Computed values

According to DFT-r2SCAN, C on Ga's site in amorphous InGaZnO4 (mean over sites) (remark: the same calculation in HSE06 failed its lab check; a learned potential made the glass) has a transition level (+/-) above E_v of 2.38 eV.
According to DFT-HSE06, C on the Hf site in amorphous HfO2 (site-to-site average) (remark: this method failed its lab check; a learned potential made the glass) has an acceptor level (0/-) above E_v of 4.60 eV, an acceptor level (0/-) below E_c of 1.02 eV, a double acceptor level (-/2-) above E_v of 3.11 eV, a double acceptor level (-/2-) below E_c of 2.51 eV, a transition level (0/2-) above E_v of 3.85 eV and a transition level (0/2-) below E_c of 1.77 eV.
At the DFT-r2SCAN level, an O-site vacancy in amorphous Si4N2O5 (site-to-site average) (remark: the same calculation in HSE06 failed its lab check in oxides; a learned potential made the glass) shows a double donor level (2+/+) above E_v of 0.33 eV, a donor level (+/0) above E_v of -0.24 eV, an acceptor level (0/-) above E_v of 3.98 eV, a double acceptor level (-/2-) above E_v of 3.49 eV, a transition level (2+/0) above E_v of 0.05 eV and a transition level (0/2-) above E_v of 3.74 eV.
According to DFT-HSE06, the C interstitial in amorphous Al2HfO5 (site-to-site average) (remark: this method failed its lab check; a learned potential made the glass) has an acceptor level (0/-) above E_v of 3.68 eV, an acceptor level (0/-) below E_c of 2.05 eV, a double acceptor level (-/2-) above E_v of 3.72 eV, a double acceptor level (-/2-) below E_c of 2.02 eV, a triple acceptor level (2-/3-) above E_v of 4.66 eV and a triple acceptor level (2-/3-) below E_c of 1.07 eV.
At the DFT-HSE06 level, Cu on the Si site in amorphous SiN1.333 (site-to-site average) (remark: this method failed its lab check in oxides; a learned potential made the glass) shows an acceptor level (0/-) above E_v of 1.15 eV, an acceptor level (0/-) below E_c of 3.06 eV, a double acceptor level (-/2-) above E_v of 1.46 eV, a double acceptor level (-/2-) below E_c of 2.75 eV, a triple acceptor level (2-/3-) above E_v of 3.01 eV and a triple acceptor level (2-/3-) below E_c of 1.19 eV.